DFT results

r²SCAN+rVV10//rev-vdW-DF2 predicts that the decomposition of chemisorbed or physisorbed SiHCl to surface-bound SiCl and H on Co/Si-terminated CoSi2(110) (remark: not checked against measurements) has a reaction energy relative to isolated adsorbed species, without coadsorbate interactions of -0.69 eV.